Formula & Space group & Theory & Result & expt. \\
\hline
BeAl2SiO6 & Pnma & r²SCAN & density 3.88 g/cm^3; decomposition energy (negative if stable) 80 meV/atom; crystal binding energy relative to isolated atoms 6.36 eV per atom & - \\
In$_{2}$GaAlP$_{4}$ & P-42c & DD-RSH-CAM with spin-orbit coupling & computed electronic band gap 2.30 eV & Al0.25Ga0.25In0.5P (alloy, F-43m): band gap 2.25 eV (disordered alloy, at direct-indirect crossover composition) \\
BaAgCuGeS$_{4}$ & C2 & HSE & computed direct band gap 1.84 eV & - \\
Cu3RuO6 & R-3 & r²SCAN & net magnetic moment μ 0.10 μB/atom & - \\
Hg$_{2}$Mo$_{3}$I$_{7}$Br & P-1 & r2SCAN+rVV10 & G-modulus 5 GPa; Young's modulus (Y) 14 GPa & - \\
Heusler YPd$_{2}$Sn & - & r²SCAN & E$_{f}$ -0.89 eV per atom & - \\
Cd$_{2}$SnGeN$_{4}$ & Pc & the study of doping limits (r2SCAN+rVV10, against HSE06's band edges) & p-type doping limit above the VBM 1.57 eV; n-type doping limit below the conduction band minimum -1.70 eV & - \\
Ba$_{2}$Zr$_{5}$N$_{8}$ & Cm & r²SCAN & computed electronic band gap 1.37 eV & - \\